- amorphous InGaZnO$_4$, Ga atom (neighbours O at 1.81, 1.82, 1.86 and 1.90 Å; nearest metal Zn at 3.09 Å; 2.46 Å from the defect) at interstitial H (charge +1; as a hydroxyl; nearest metals Ga at 2.5 Å, Ga at 2.6 Å, In at 2.6 Å, Ga at 2.9 Å and Zn at 3.1 Å): DFT-r2SCAN (remark: such values missed their lab check; a learned potential made the glass) quadrupole coupling C_Q of ⁷¹Ga -18.0 MHz, field-gradient asymmetry η 0.31